DFT results

Task: estimate the WC result for Cu2GeSTe2 (space group Imm2, #44).
Answer: electronic DOS in a window of about ±0.2 eV centered on the Fermi energy 0.282 states/eV per atom

Q: What does PET-OMat-S (machine-learned potential) give for Sn2AuSb (space group R-3m, #166)?
A: The single-crystal elastic constant C44 is 41.78 GPa, the VRH Poisson's ratio is 0.299, the isotropic aggregate VP is 3.215 km/s, the aggregate shear-wave velocity VS is 1.722 km/s and the Debye characteristic temperature from elastic data is 192.0 K.